{"compound": "CuPt2", "space_group": "#166", "method": "GGA-PBEsol", "formation energy [eV/atom]": -0.08}